Simulation summary

| formula | system | functional | remark | result |
|---|---|---|---|---|
| yttrium and scandium co-doped monoclinic Hf0.5Zr0.5O2 (P21/c) on 3.12% and 3.12% of cation sites respectively, with 1.56% of O sites vacant for charge compensation | relaxed lattice parameters and positions (zero stress), one Hf15Zr15YScO63 SQS, no configurational averaging | HSE06 on r2SCAN+rVV10 geometries | not checked against measurements | energy relative to the polar Pca21 phase -59.9 meV per formula unit |
| gaseous SiPhF2⁺ | singlet, cation of: difluoro(phenyl)silicon | ωB97X-D3(BJ) | - | zero-point energy 2.693 eV |
| a-InGaZnO (In:Ga:Zn = 1:1:4) | O atom (bonded to 2 Ga and 1 Zn; 2.90 Å from the defect) at an O vacancy holding two H (charge +2; as one H on metal and a hydroxyl; the missing O was bonded to 2 Ga and 1 Zn; nearest metals Ga at 1.8 Å, Zn at 1.9 Å, Ga at 2.0 Å, Ga at 3.2 Å and Ga at 3.4 Å) | LAK on r2SCAN geometries | such values missed their lab check; a learned potential made the glass | quadrupole coupling C_Q of ¹⁷O 4.54 MHz |
| amorphous SiO2 surface bearing 4.1 OH groups per nm² | reaction O-H* + Ru(dmpd)2 → O-Ru(dmpd)* + Hdmpd (Ru(dmpd)2 = bis(2,4-dimethylpentadienyl)ruthenium) at a full inhibitor layer of bis(dimethylamino)dimethylsilane (bound by SiMe2(NMe2)2 + H* → SiC4H12N* + C2H7N; 2.1 per nm²), less one molecule per cell,, lateral cell area 1.45 nm², under 10 Pa of gas | transition-state theory on optB88-vdW//r2SCAN+rVV10 | not checked against measurements; one patch of a glass that a learned potential made; the reference layer relaxed to a lower form; the slab has a lower form; with estimated vibrations | Arrhenius activation energy of the reaction from the adsorbed state (250 °C) 1.21 eV; log10 of the rate constant of the reaction from the adsorbed state in s⁻¹ (250 °C) 2.2; log10 of the reverse rate constant in s⁻¹ (250 °C) 4.0; Arrhenius activation energy of desorption of the gaseous product (250 °C) 1.47 eV; log10 of the rate constant of desorption of the gaseous product in s⁻¹ (250 °C) 5.5; log10 of the reaction probability per collision (250 °C) -7.4 |